[transition-state theory on r2SCAN+rVV10] clean germanium (111) surface with a 2×2 array of adatoms, reaction GeH3CH3(g) → GeH2CH3* + H* (dissociative adsorption; GeH2CH3 goes to the Ge rest atom and H to the Ge adatom) at an adatom and the nearest rest atom (bare Ge and bare Ge), 1.66 nm² supercell (remark: this method missed its lab check on barriers; a lower path may exist): log10(rate/s⁻¹) per free site from the gas at 1 Torr, 300 °C = -2.7, log10(rate/s⁻¹) per free site from the gas at 1 Torr, 400 °C = -2.1, log10(rate/s⁻¹) per free site from the gas at 1 Torr, 500 °C = -1.6, log10(k/s⁻¹) from the adsorbed state at 300 °C = 4.7, log10(k/s⁻¹) from the adsorbed state at 400 °C = 5.6, log10(k/s⁻¹) from the adsorbed state at 500 °C = 6.3
[transition-state theory on HSE06-D3(BJ)//r2SCAN+rVV10] (101) surface of α-cristobalite SiO2 with 4.9 Q³ silanols per nm², reaction O-SnCl3* + NH3 → O-SnCl2(NH2)* + HCl (co-reactant's ligand exchange; following O-H* + SnCl4 → O-SnCl3* + HCl; the grafted Sn is bonded to one O of the surface), cell area 1.63 nm² (remark: r2SCAN+rVV10 missed its lab check on barriers; a lower path may exist; the products lie above the transition state): log10(r/s⁻¹) per free site from the gas at 1 Torr and 400 °C = 1.8, log10(k/s⁻¹) from the adsorbed state at 100 °C = -4.6, log10(k/s⁻¹) from the adsorbed state at 200 °C = -1.1, log10(k/s⁻¹) from the adsorbed state at 300 °C = 1.1, log10(k/s⁻¹) from the adsorbed state at 400 °C = 2.7